Simulation summary

C$_{19}$H$_{38}$O$_{7}$ (space group P1, #1) by r2SCAN+rVV10 → hole effective mass along a direction 12° from [1−10] 4.6 m0, hole effective mass along a direction 2° from [110] 8.1 m0
ordered KI$_{0.25}$Br$_{0.5}$Cl$_{0.25}$ (space group Imma, #74) by r2SCAN+rVV10 → hole effective mass along the a axis 0.84 m0, b-axis hole mass m$_{h}$,b 28 m0, c-axis hole effective mass 29 m0
Zn$_{4}$FeSe$_{5}$ (space group Cm, #8) by r²SCAN → b-axis hole mass m$_{h}$,b 7.3 m0, hole effective mass at 7° from the normal to the ab plane 13 m0, m* of holes at 7° from the a-axis 28 m0
BaZnAs$_{2}$O$_{7}$ (space group P2$_{1}$/c, #14) by r²SCAN → m$_{h}$* (3° from c) 7.6 m0, b-axis hole mass m$_{h}$,b 15 m0, m$_{h}$* (3° from a*) 24 m0
YBi3O6 (space group R-3) by r²SCAN → effective mass of holes in the a–b plane 2.5 m0, c-axis hole effective mass 7.1 m0
RbTiTe2 (space group C2/c) by r2SCAN+rVV10 → c-axis hole effective mass 2.3 m0
eitelite Na$_{2}$Mg(CO$_{3}$)$_{2}$ by r²SCAN → effective mass of holes in the a–b plane 19 m0
K$_{3}$(B$_{12}$H$_{12}$)Br (space group R-3m, #166) by r²SCAN → effective mass of holes in the a–b plane 2.8 m0, c-axis hole effective mass 4.8 m0
C$_{14}$H$_{12}$Cl$_{2}$CuN$_{4}$S$_{2}$ (space group P2$_{1}$, #4) by r2SCAN+rVV10 → b-axis hole mass m$_{h}$,b 3.2 m0, hole effective mass along a direction 2° from [101] 16 m0
C20H10F6 (space group C2/c) by r2SCAN+rVV10 → m$_{h}$* (5° from c) 2.8 m0, m$_{h}$* (5° from a*) 15 m0, b-axis hole mass m$_{h}$,b 23 m0
Li2HgGeO4 (space group I-42m) by r²SCAN → effective mass of holes in the a–b plane 1.5 m0, c-axis hole effective mass 4.6 m0
C$_{12}$H$_{9}$Br$_{3}$N$_{2}$Zn (space group P-1, #2) by r2SCAN+rVV10 → m* of holes at 3° from the a-axis 3.1 m0, hole effective mass at 15° from the normal to the ab plane 13 m0, effective hole mass at 14 degrees from the direction perpendicular to the a–c plane 48 m0